First-principles data

With r2SCAN+rVV10, we obtain for a short-circuited Mo(110)/wurtzite Al0.67Sc0.33N(0001)/Mo(110) capacitor (8 cation planes thick, ordered alloy with zigzag chains of the rarer cation, bcc Mo strained to fit the film, abrupt single-domain model, with Al in place of the metal of the electrode's first plane at its top interface, polarized away from the top interface, planes counted from the interface that the polarization points away from) (remark: not checked against measurements; an electrode reconstructed) an out-of-plane polar off-centering of cations relative to anions in cation plane 7 of 0.53 Å and an out-of-plane polar off-centering of cations relative to anions in cation plane 8 of 0.56 Å.
Calculations on the monocation [Ce(C4H4O4)(H2O)8]⁺ in water solution (capped square antiprismatic, doublet, ligand bound by 1 carboxyl O; ligand, in any protonation state: succinate) with ωB97M-V/SMD//B3LYP-D4 with no outer waters yield an energy of the highest occupied molecular orbital of -8.936 eV, a LUMO eigenvalue (state may have diffuse character) of 0.343 eV, a continuum solvation energy of -481.0 kJ/mol and a total dipole moment (COM origin) of 19.17 D.
Calculations on Bi on Al's site in α-Al2O3 [R-3c] (net spin 1 μB at charge +1 and 0 μB at charge 0) with DFT (r2SCAN) yield a mass-weighted atomic displacement between the relaxed +1 and 0 charge states of 2.11 amu^½ Å and a ΔR_max between charge states +1 and 0 of 0.12 Å.
Calculations on the band of the antisymmetric deformation of CH3 bonded to N (12 modes per cell) at the reacting site after the step N-H* + Hf(NMe2)4 → N-Hf(NMe2)3* + HNMe2 on β-Si3N4(10-10) surface terminated with 4.5 NH2 and 4.5 NH per nm² (1.3 nm² cell) with rev-vdW-DF2 (remark: such values missed their lab check in r2SCAN+rVV10; the product may have lower forms) yield an intensity-weighted average harmonic wavenumber of 1435 cm-1.
With DFT (r2SCAN), we obtain for Sn at the coincidence interface of Ru(0001) with Ti-terminated TiN(111) (substituting on the most open Ru site, one solute atom per 1.01 nm², matched at 16:13 surface cells, rotated by 13.9°, TiN strained by 0.3% and 0.3%) (remark: not checked against measurements; an idealized interface, with no sites tried inside the TiN) an impurity segregation energy with respect to the substitutional position in bulk Ru (negative = attractive) of -0.59 eV.
Calculations on diffusion of the interstitial H along the Σ5 (210)[001] symmetric tilt grain boundary in fluorite NiSi2 with DFT (r2SCAN) (remark: not checked against measurements) yield a point-defect segregation energy from bulk NiSi2 (negative if exothermic) of -1.38 eV.
Calculations on the reaction AlCH3(g) + NH2* → NH(AlH(CH3))* (insertion in a surface bond) at a surface In atom on otherwise H-covered InN(0001) (H on three top atoms in four, a neighbouring In bears H, 1.30 nm² cell) with transition-state theory on r2SCAN+rVV10 (remark: not checked against measurements; its electronic state is in doubt; the path was followed in a higher electronic state; the surface has already gained unpaired spins; the surface rearranged as it relaxed) yield a log10 of the rate constant in s⁻¹ from the adsorbed state at 400 °C of 3.6, a log10 of the rate constant in s⁻¹ from the adsorbed state at 550 °C of 5.4 and a log10 of the rate constant in s⁻¹ from the adsorbed state at 700 °C of 6.7.
With DFT (r2SCAN), we obtain for ScN [Fm-3m] (in shear on (110) along [1-10], other stresses relaxed) (remark: past the first instability in r2SCAN) a shear force per unit deformed area at 7% shear strain of 10.2 GPa, a shear force per unit deformed area at 10.5% shear strain of 14.4 GPa, a shear force per unit deformed area at 14% shear strain of 17.8 GPa, a shear force per unit deformed area at 17.5% shear strain of 20.4 GPa, a shear force per unit deformed area at 21% shear strain of 22.0 GPa and a shear force per unit deformed area at 24.5% shear strain of 22.9 GPa.
Calculations on the Re_Mg defect in periclase (MgO) (charge +3, spin 1, about D4h symmetry, nucleus: O with 1 Re at 1.95 Å and 5 Mg at 2.18 to 2.34 Å, 1.95 Å from the atom with the most spin, mean of 4 alike) with r2SCAN on HSE06 geometries yield a CQ(¹⁷O) of 2.55 MHz and a N↑ − N↓ in the atom's Voronoi cell of 0.070 electrons.
Calculations on CH2CHCHC adsorbed on Si/Ti-terminated C54-TiSi2(131) (axes a < b < c) with RPBE//rev-vdW-DF2 (remark: the same calculation in rev-vdW-DF2 missed its lab check) yield a ΔE_form (ref. CH4(g) and H2(g)) of 4.69 eV.
With PBEsol ΔSCF on r2SCAN geometries, we obtain for the Cd_Ti defect in tetragonal SrTiO3 [I4/mcm] (charge -2, atom: Ti with 6 O at 1.80 to 2.01 Å, 3.9 Å from the defect) (remark: such values missed their lab check, which had only other elements) a Ti 2p XPS chemical shift relative to the defect-free host of -0.20 eV.
Calculations on an O atom (bonded to 2 Al at 1.72 to 1.74 Å and 1 La at 2.36 Å; bonded to the added La; 2.8 Å into the amorphous Al2O3 from the electrode's outer plane) at La on Ta's site (0.8 Å outside the electrode's outer plane) in a stack of amorphous Al2O3 between TaN(001) electrodes with 4.8 more O per nm² with PBEsol ΔSCF on r2SCAN geometries (remark: atoms' shifts narrowly missed their lab check; one small model of the interface; the stack has a lower, rebuilt form; includes a wider rearrangement of the stack; atoms move off their sites; the shift's zero is unsure by a few tenths of an eV) yield an O 1s core-level shift relative to the mean binding energy 3 to 5.5 Å from the metal in defect-free amorphous Al2O3 of -0.74 eV, an initial-state contribution to the O 1s core-level shift relative to the average line 3 to 5.5 Å from the metal in defect-free amorphous Al2O3 of -0.39 eV and a final-state binding-energy shift ΔE_final of O 1s w.r.t. the site average in pristine a-Al2O3 at a distance of 3 to 5.5 Å from the metal of -0.35 eV.
With DD-PBE0 on HSE06 geometries, we obtain for Mn on Si's site in Si2N2O [Cmc21] (charge +1, spin 1, about C1 symmetry, nucleus: Mn with 1 O at 1.68 Å and 3 N at 1.75 to 1.76 Å, part of the defect and with the most spin) (remark: not checked against measurements) an e²Qq/h (⁵⁵Mn) of 16.3 MHz.
With RPBE//rev-vdW-DF2, we obtain for RhF3(ad) → RhF2(ad) + F(ad) on Al/Rh-terminated RhAl(110) precovered with 3.0 × 10¹⁴ Cl atoms/cm² (1.01 nm² cell) (remark: the saddle has no imaginary mode on a rigid slab; the saddle is mainly another motion than the bond's breaking; the clean surface's value is doubtful; further bonds break past the saddle) a coverage-induced shift of the transition-state energy from its clean-surface value, both relative to the gas phase of -0.82 eV.
Calculations on Mg-substituted Ge (Fd-3m, dopant site fraction 3.12%, dopant density 1.4×10²¹ cm⁻³) (periodic array of neutral dopants, at the undoped r2SCAN lattice, no spin-orbit coupling, conduction band edge taken at L) with HSE06 on r2SCAN geometries (remark: not checked against measurements) yield a root-mean-square matrix element for hole scattering by dopants, multiplied by the cell volume, at wavevector transfer 0.78 Å⁻¹ and 0.40 eV from the band edge of 190 eV Å³.
Calculations on a CuInP2S6-type CuYP2Se6 monolayer (relaxed from a polar start, dipole pointing up) with DFT (LDA) (remark: not checked against measurements; another form is lower than the polar one) yield a VBM relative to the vacuum level above of -5.721 eV and a CBM energy referenced to the top-surface vacuum level of -4.455 eV.
With r2SCAN+rVV10//rev-vdW-DF2, we obtain for the reaction Ru(PhEt)(chd)(g) + 28 H2O(g) → Ru(s) + 14 CO2(g) + 37 H2(g) (PhEt: ethylbenzene, chd: 1,3-cyclohexadiene) (remark: this method missed its lab check, putting depositions too far uphill) a reaction energy without zero-point or thermal corrections of 15.88 eV, a reaction free energy at 200 °C with each gas at 1 bar of -1.97 eV, a reaction free energy at 300 °C with each gas at 1 bar of -4.32 eV and a reaction free energy at 400 °C with each gas at 1 bar of -6.78 eV.
With r2SCAN+rVV10, we obtain for a single Mo adatom on Cu(100) with Cr in a quarter of its top layer (remark: this method missed its lab check on metal adatoms; functionals disagree on its spin; the added element's arrangement is assumed) an atomic adsorption energy with respect to the isolated atom (negative means binding) of -3.196 eV.
Calculations on MeSH adsorbed on bare monoclinic HfO2(-111) (coverage 0.76 per nm², reacted: split into CH3S (on Hf) and H (on O), 1 S-H bond opened) with r2SCAN+rVV10 (remark: not checked against measurements; other products may be lower) yield an E_ads for reactive adsorption from the gas phase (negative if exothermic) of -1.65 eV.
With r2SCAN+rVV10//rev-vdW-DF2, we obtain for HF* + * → F* + H* on Ir(100), with * a surface site (remark: the same calculation in rev-vdW-DF2 missed its lab check) an activation energy (Ea) relative to the adsorbed reactant state of 0.40 eV and an ETS relative to the gas-phase reactant of 0.16 eV.
Calculations on a free-standing [10-10] nanowire (d = 0.74 nm) of Pd2Al3 [P-3m1] (20 atoms per repeat, as Al12Pd8, 300 K, current along the wire) with RPBE on rescaled r2SCAN geometries (remark: not checked against measurements; partly reconstructed from the ideal cut; a lower structure may have been missed; very sensitive to the Fermi level) yield a ballistic conductance Gb with EF shifted by -0.2 eV of 1.15 G₀, a ballistic conductance Gb with EF shifted by -0.1 eV of 1.14 G₀, a ballistic conductance Gb with EF shifted by +0.1 eV of 3.39 G₀ and a ballistic conductance Gb with EF shifted by +0.2 eV of 1.99 G₀.
Calculations on one N2 molecule in amorphous GeO2 (at one cell's lowest site, centred 3.41 Å from the nearest atom of the undisturbed glass, closest contact N to O 3.13 Å) with r2SCAN on r2SCAN+rVV10 geometries (remark: not checked against measurements; a learned potential made the glass) yield an insertion energy (from the gas phase, negative when bound) of -0.10 eV.
Calculations on an F atom (bonded to 3 La of the surface) of reacted ClF3 (split into ClF (on La) and 2 × F (on La)) on La2O3(0001) (hexagonal phase, clean surface) (coverage 0.83 per nm²) with r2SCAN on r2SCAN+rVV10 geometries (remark: other products may be lower) yield a Bader charge on F in the ground state of -0.81 e.
With rev-vdW-DF2, we obtain for the band of the Si-O stretch of OH bonded to Si (mixed with the bend of OH bonded to Si; motion of the slab's own bonds; the lower in wavenumber of 2 such; one mode per cell) at the reacting site after the step Zr-O-H* + HfCl4 → Zr-O-HfCl3* + HCl (earlier: ZrCl4 binds at O-H and loses Cl as HCl, then H2O replaces the grafted group's Cl with OH, releasing HCl (three times)) on (101) surface of α-cristobalite SiO2 with 4.9 Q³ silanols/nm² (1.6 nm² cell) (remark: the product may have lower forms) an avg. bond length (stretching bonds) of 1.640 Å.